Calculated properties

compound	space group	system	functional	result	expt.
AuRhSn2	P-3m1	-	PBEsol	electronic density of states near the Fermi level (within about 0.2 eV) 0.447 states/eV per atom; mean magnitude of the group velocity on the Fermi surface 8.106 10⁵ m/s	-
COZr2	P4/mmm	-	r²SCAN	V/N 12.5 A^3/atom	-
fluorite-type Cl2Sr	-	+1% biaxial strain in the (001) plane	PBE	static dielectric constant ε_0 9.0	unstrained Cl2Sr (Fm-3m): static permittivity = 9.19 (298 K)
IrCo3	Cmmm	-	PBE	formation energy per atom 0.04 eV per atom	-
sylvite (ClK)	-	-	PBE+D3(BJ)	K_0 22 GPa	bulk modulus = 18.1 GPa (sylvite, single crystal, 298 K, adiabatic)
Al3B5N8	P3m1	-	PBE+D3(BJ)	unit-cell edge length a 2.619 angstrom; c-axis lattice parameter 26.22 angstrom; calculated density 2.635 g/cm³; average nearest-neighbor distance ⟨d_NN⟩ 1.634 angstrom	-
C6Si5Sn	P3m1	-	PBEsol	formation energy per atom -0.01 eV per atom	-
PbCd3S4	R3m	-	PET-OMAD-S (machine-learned potential)	formation energy per atom -0.54 eV per atom	-